Computed values

With r²SCAN+rVV10, we obtain for a neutral S atom on Si's site in otherwise bare Si(001)-2×1 surface with a full top layer of As atoms (cell cross-section 2.36 nm² parallel to the surface) an average length of the S–host bonds in the fourth atomic layer, directly beneath a dimer row of 2.40 Å, an average S–host bond length for S in the sixth atomic layer of 2.46 Å and a mean nearest-neighbour S–host distance in the ninth atomic layer of 2.46 Å.
Calculations on the reaction RuCp2 → Ru(C5H5)* + C5H5* (dissociative adsorption) on clean Pt(111) (cell cross-section 1.07 nm² parallel to the surface) with RPBE//r²SCAN+rVV10 (remark: r2SCAN+rVV10 missed its lab check on barriers; a higher saddle may lie on the way; its electronic state is in doubt; the saddle covers only a later part of the step) yield an Ea, largest rise from a local minimum to a saddle point of 0.25 eV.
Calculations on a tin-on-germanium substitution neighboring the hydrogen interstitial in zincblende SiGe (F4̄3m) (an ordered alloy, charge 0, spin 1/2, about C3v symmetry, nucleus: Si with 1 H at 1.56 Å, 3 Ge at 2.39 Å and 1 Sn at 2.85 Å, 2.85 Å from the atom with the most spin) with PBEsol on HSE06 geometries (remark: this charge is never the stable one; sensitive to the k-mesh; the isotropic part lacks core polarization) yield a ²⁹Si isotropic hyperfine coupling constant of -11.0 MHz and an anisotropic part b of the silicon-29 hyperfine interaction (where A∥ = a + 2b) of -0.65 MHz.
With r²SCAN with semicore states, we obtain for a Zn atom (bonded to 3 O at 1.89 to 1.96 Å) in amorphous ternary oxide containing gallium and zinc in a mole ratio of 1 to 2 (quenched sample no. 6, free of defects) (remark: such values missed their lab check; a learned potential made the glass) a ⁶⁷Zn C_Q of 50.3 MHz.
With HSE06, we obtain for a Si dangling bond (backed by two O and one Si) with added S near the interface of SiO2 on Si(001) (model 2) (0.9 Å into the amorphous SiO2 from interface 1) (remark: one site in one model; a lower structure may be missing; the passivant also bonds to other atoms; includes a wider rearrangement of the stack; its rebonding leaves an atom further out short of a bond; this method missed its lab check) a defect level (0/-1) above EV of silicon of 0.37 eV.
With HSE06 at r²SCAN's lattice, we obtain for a boron-on-silicon substitution neighboring silicon on the hafnium site in hafnon (hafnium orthosilicate) (charge -2, Cs symmetry, local vibrational mode: the 3rd highest of 3, in a phonon gap) (remark: its lab check passed, but had no case like this) a harmonic frequency of 801 1/cm.
With DD-PBE0 on HSE06 geometries, we obtain for S on N's site next to a vacancy of Ga in wurtzite GaN (P63mc) (charge 0, spin 1, about C1 symmetry, nucleus: Ga with 4 N at 1.93 to 1.95 Å, 1.93 Å from the atom with the most spin) (remark: the isotropic part lacks core polarization) an isotropic hyperfine parameter a(⁶⁹Ga) of -50.3 MHz and a ⁶⁹Ga anisotropic hyperfine parameter b (A∥ = a + 2b) of 0.48 MHz.
Calculations on a single Re atom adsorbed on Au(111) with transition-state theory on r²SCAN+rVV10 (remark: this method missed its lab check on barriers; the prefactor is assumed, and may be tenfold off) yield a per-path rate constant for adatom exchange with a surface atom at 25 °C of 20000 s⁻¹, a per-path rate constant for adatom exchange with a surface atom at 100 °C of 820000 s⁻¹, a per-path rate constant for adatom exchange with a surface atom at 250 °C of 5.5e+07 s⁻¹ and a per-path rate constant for adatom exchange with a surface atom at 400 °C of 5.7e+08 s⁻¹.
With r2SCAN, we obtain for wurtzite AlN co-doped with Ca (16.7% of cation sites) and Ti (16.7% of cation sites) ((0001) layer, +3% biaxial strain, one quasi-random Al₃₂Ca₈Ti₈N₄₈ structure, lowest polarization-inversion path found with no constraint on the path, 48 formula units) (remark: not checked against measurements) an energy barrier for polarization reversal of 38.0 meV per formula unit.
With r²SCAN molecular dynamics, we obtain for the N recoil in boron nitride (F4̄3m) (coordination 4 B, 184-atom box, 0 K, recoil angle ≈3° to [100] and 52° to a PKA-to-neighbor bond vector, impact parameter b = 0.2 Å for N 3.6 Å ahead) (remark: not checked against measurements; from the kinematics of one head-on collision with a free atom) a threshold H ion energy for any lasting displacement damage of 113 eV, a threshold He ion energy for any lasting displacement damage of 41.1 eV, a threshold B ion energy for any lasting displacement damage of 28.9 eV, a threshold F ion energy for any lasting displacement damage of 29.1 eV, a threshold Ar ion energy for any lasting displacement damage of 36.9 eV and a threshold As ion energy for any lasting displacement damage of 53.5 eV.
With PBEsol at r²SCAN's lattice, we obtain for a fluorine-on-oxygen substitution neighboring a silicon-on-yttrium substitution in bixbyite yttrium(III) oxide (charge 0, C1 symmetry, local vibrational mode: the highest of 3) (remark: its lab check passed, but had no case like this) a harmonic frequency of 723 1/cm.
Calculations on an O atom (bonded to 1 In and 2 Ga; 3.83 Å from the defect) at interstitial H (charge -1; as H on metal; nearest metals Ga at 1.6 Å, Ga at 2.1 Å, In at 3.1 Å, Ga at 3.3 Å and Ga at 3.4 Å) in amorphous multicomponent oxide with In, Ga and Zn cations in a mole ratio of 1:4:1 with r2SCAN (remark: such values missed their lab check; a learned potential made the glass; usually not the lowest form at this charge; includes a lasting rearrangement of the glass) yield a ¹⁷O C_Q of 6.19 MHz and a quadrupolar asymmetry of 0.44.
With a mean-field microkinetic model on RPBE//rev-vdW-DF2 (worse than guessing on published processes), we obtain for thermal ALD of Rh on the Rh(211) surface from cyclopentadienylrhodium dicarbonyl and O₂ (doses: 10 Pa for 2 s then 100 Pa for 10 s, with 5 s purges) (remark: this model missed its lab check; every site acts as a step edge in the model; the precursor already loosens a ligand as it lands; the model has no sink for the precursor's carbon, so any that stays limits growth; no sign that the precursor is stable; crowding rests on a rough rule; saturation is unsure, as dense layers rebuild the surface; near this end, the outcome rests on a by-product's vapour pressure, which is very unsure) an upper temperature limit of the ALD window (scanned from 50 to 400 °C) of 400 °C.
With HSE06, we obtain for a chromium-on-titanium substitution in rutile titania (P4₂/mnm) (charge -1, spin 3/2, about D2h symmetry, nucleus: Cr with 6 O at 1.98 to 2.00 Å, part of the defect and with the most spin) a net spin within the atom's Voronoi cell of 2.818 electrons, a net s-electron spin within the atom's projector augmented-wave sphere of 0.023 electrons, a p-projected spin magnetization within the atom's PAW sphere of 0.026 electrons and a d-orbital spin population in the atom's PAW sphere of 2.793 electrons.
With ωB97X-D3(BJ), we obtain for the transition state of the gas-phase reaction CoCp2 + SiCl(OSiH3)3 → CoCpCl + Si(OSiH3)3(cyclo[CHCHCHCHCH]) (doublet path; second reactant: a molecular model of a chloride; surface modeled: silica) an absolute frequency of the imaginary mode of 73 1/cm, a Hirshfeld charge of the first reactant fragment of 0.52 e and a Nα − Nβ on the first reactant fragment of 0.96.
With transition-state theory on r²SCAN+rVV10, we obtain for a single Mn adatom on Ru(0001) under 1.5% of biaxial compression (remark: not checked against measurements; only a scale, as the barrier is under 3 kT) a per-path rate constant for hopping in the lowest-barrier direction at 250 °C of 1.1e+11 s⁻¹ and a per-path rate constant for hopping in the lowest-barrier direction at 400 °C of 2.1e+11 s⁻¹.